First-principles data

hexagonal TaN (P-62m), V_N–B complex, B next to 5 Ta by DFT (r2SCAN) (remark: not checked against measurements) → binding energy of interstitial boron to the vacancy excluding ZPE (positive for attraction) 4.73 eV, interstitial B–vacancy binding energy including zero-point energy (positive = attractive) 4.72 eV
Ti2CN (I41/amd), B trapped at a vacancy of Ti, B next to 1 N and 2 C by r2SCAN+rVV10 on rescaled r2SCAN geometries (remark: not checked against measurements) → binding energy of interstitial boron to the vacancy excluding ZPE (positive for attraction) 4.43 eV, B–vacancy binding energy (relative to interstitial B, positive for attraction, with r2SCAN ZPE correction) 4.45 eV
cubic Mo3Si (Pm-3n), V_Si–B complex, B next to 12 Mo by r2SCAN+rVV10 on rescaled r2SCAN geometries (remark: not checked against measurements) → binding energy of interstitial boron to the vacancy excluding ZPE (positive for attraction) 5.42 eV, B–vacancy binding energy (relative to interstitial B, positive for attraction, with r2SCAN ZPE correction) 5.49 eV
orthorhombic Ni2Si (Pnma), V_Ni–B complex, the lowest of the inequivalent Ni sites, B next to 8 Ni, one Si atom moved from its own site to a site of Ni by RPBE on rescaled r2SCAN geometries (remark: not checked against measurements; includes the vacancy's move to another kind of site) → binding energy of interstitial boron to the vacancy excluding ZPE (positive for attraction) 0.56 eV, B–vacancy binding energy (relative to interstitial B, positive for attraction, with r2SCAN ZPE correction) 0.60 eV